First-principles data

r²SCAN gives the neutral point defect Va$_{\mathrm{Cu}}$ (site 1 of 4) in Cu$_{9}$AuPt$_{2}$ (P4/mmm) (supercell size: 48 atoms) an average nearest-neighbor outward relaxation at the defect site of -0.020 Å and a greatest distance moved by any host atom of 0.069 Å. r²SCAN predicts that the neutral point defect W$_{\mathrm{Rh}}$ (site 2 of 2) in Rh$_{2}$MoW (Pmm2) (supercell size: 32 atoms) has an average nearest-neighbor outward relaxation at the defect site of 0.024 Å and a greatest distance moved by any host atom of 0.059 Å. r²SCAN gives the neutral point defect Va$_{\mathrm{O}}$ in BiCu$_{6}$O$_{8}$ (Fm$\bar{3}$m) (supercell size: 30 atoms) an average nearest-neighbor outward relaxation at the defect site of 0.065 Å and a greatest distance moved by any host atom of 0.184 Å. r²SCAN gives the neutral point defect Ga$_{\mathrm{Ir}}$ (site 2 of 3) in GaIr$_{4}$Y$_{2}$Ge$_{3}$ (P$\bar{4}$m2) (supercell size: 30 atoms) an average nearest-neighbor outward relaxation at the defect site of 0.074 Å and a greatest distance moved by any host atom of 0.093 Å.